DFT results

According to DD-RSH-CAM, B_F in CaF2 (Fm-3m) (remark: this charge state isn't settled) has a minimum B–Ca interatomic distance in charge state -4 of 2.42 angstrom and a displacement of B from the lattice site in charge state -4 of 0.94 angstrom.